DFT results

According to PBEsol ΔSCF on r2SCAN+rVV10 geometries, a surface Si atom (bonded to H and 2 Si, and to O of the adsorbate; 1.3 Å above the adsorbate-free surface's top heavy atom) beside reacted H2O2 (split into 2 × OH (on Si)) on fully H-covered Si(110) (one terminal H per top Si) (coverage 0.80 per nm²) (remark: other products may be lower) has an EB(Si 2p3/2) (adsorbate-free surface E_vac = 0, calibrated to one experimental line) of 105.28 eV and a binding energy offset of the silicon 2p3/2 photoemission peak from the substrate's own peak of 1.25 eV. According to HSE06 ΔSCF on r2SCAN+rVV10 geometries, a surface Si atom (bonded to 3 N, and to O of the adsorbate; 0.3 Å below the adsorbate-free surface's top heavy atom; Si-N 1.61 to 1.80 Å, Si-adsorbate O 1.71 Å) beside intact adsorbed CoCp(CO)2 on bare β-Si3N4(0001) (coverage 0.67 per nm²) (remark: its lab check passed, but had no case like this; the surface is metastable, as it has a lower form) has an EB(Si 2p3/2) (adsorbate-free surface E_vac = 0, calibrated to one experimental line) of 106.81 eV and a binding energy offset of the silicon 2p3/2 photoemission peak from the substrate's own peak of 0.00 eV.